First-principles data

Q: What does HISS give for a (010) film of BeTe2Zn (thickness ≈ 8 Å, indexed as {11-20} in the underlying hexagonal cell)?
A: The ionization energy is 6.20 eV.

Q: What does LDA give for NTi3 (space group R-3c, #167)?
A: The density of states within about 0.2 eV of the Fermi level is 0.818 states/eV per atom.

Q: What does r2SCAN give for the (11-20) facet of ordered Ga0.6Al0.4P0.4Sb0.6 (space group R3m, #160) (6.2 Å thick layer)?
A: The electron affinity is 4.78 eV.

Q: What does r2SCAN give for a substitutional arsenic impurity at the silicon site (site 4 of 4) in NbSi8W3 (space group P4/mmm, #123) (1 out of 32)?
A: The density of states within about 0.4 eV of the Fermi level is 0.181 states/eV per atom.

Q: What does r2SCAN give for Br5Na2Tl3 (space group C2/m, #12) (remark: doubtful)?
A: The mean electron effective mass is 0.47 m_e.

Q: What does PET-OMat-S (machine-learned potential) give for a substitutional zinc impurity at the zirconium site in OZr3 (space group P6322, #182) (1 out of 18)?
A: The substitution energy is 0.88 eV.

Task: estimate the HSE06 result for a neutral chlorine vacancy in Cl6InRb2Sc (space group R-3, #148) (supercell of 30 atoms).
Answer: mean outward shift of the defect site's first shell of neighbours -0.285 Å and largest shift of a host atom 1.800 Å

Q: What does WC give for a substitutional tungsten impurity at the yttrium site in B6Y (space group Pm-3m, #221) (1 out of 4)?
A: The density of states within about 0.4 eV of the Fermi level is 0.188 states/eV per atom.

Q: What does HSE06 give for the (11-20) facet of ordered Cd0.6Zn0.4S0.4Te0.6 (space group R3m, #160) (8.5 Å thick layer)?
A: The ionization energy is 5.96 eV.

Q: What does r2SCAN give for Cu2Al2TeSeS2 (space group P1)?
A: The mean distance from Te to its 4 nearest neighbours is 2.564 Å.

Task: estimate the EAM (force field) result for NiPd8Pt3 (space group P1, #1).
Answer: volume 14.5 Å³/atom

Q: What does r2SCAN give for CsSr2O6I (space group R3) (remark: doubtful: two programs disagree under PBEsol)?
A: The mean electron effective mass is 0.62 m_e.

Q: What does HSE06 give for Ga3Ge2NbO14Sr3 (space group P321, #150)?
A: The lattice constant a is 8.409 Å and the lattice constant c is 5.118 Å.

Task: estimate the HSE06 result for a substitutional platinum impurity at the copper site in Cu4PdYb (space group F-43m, #216) (1 out of 16).
Answer: substitution energy -1.09 eV

Task: estimate the vdW-DF3-opt1 result for L12 NbRh3.
Answer: density of states within about 0.4 eV of the Fermi level 0.625 states/eV per atom

Task: estimate the HSE06+D3(BJ) result for a sheet of INTh (space group P4/nmm, #129) (1-layer).
Answer: computed smallest direct gap 3.912 eV

Q: What does HSE06 give for neutral antisite thallium on the rubidium sublattice in RbSTl (space group R3m, #160) (supercell of 36 atoms)?
A: The computed widest gap near the Fermi level is 2.111 eV and the computed gap between filled and empty levels is 2.111 eV.

Q: What does mBEEF give for the (11-20) facet of KScSe2 (space group R3m, #160) (5.9 Å thick layer)?
A: The computed smallest direct gap is 1.722 eV.

Task: estimate the r²SCAN+SOC result for HfZrTiTe6 (space group P3m1).
Answer: density of states within about 0.4 eV of the Fermi level 0.345 states/eV per atom

Task: estimate the PBEsol result for the (100) facet of Ti5WZn2 (space group I4/mmm, #139) (11.3 Å thick layer).
Answer: density of states within about 0.2 eV of the Fermi level 1.435 states/eV per atom

Task: estimate the rev-vdW-DF2 result for the (100) facet of HfSiTa (space group P4/nmm, #129) (5.7 Å thick layer).
Answer: work function 4.36 eV

Q: What does r2SCAN give for AuCu4Y5 (space group P4/mmm, #123)?
A: The lattice constant a is 3.491 Å, the lattice constant c is 17.47 Å, the density is 6.987 g/cm³, the mean distance to the nearest neighbour is 3.013 Å and the shortest distance between two atoms is 2.997 Å.

Q: What does r²SCAN+D3(BJ)-ATM give for a sheet of Bi2Sb4Se3Te6 (space group Cm, #8) (2 monolayers)?
A: The mean electron effective mass is 0.10 m_e.

Task: estimate the PBEsol result for the (100) facet of B2Ru (space group Pmmn, #59) (7.1 Å thick layer).
Answer: density of states within about 0.2 eV of the Fermi level 0.302 states/eV per atom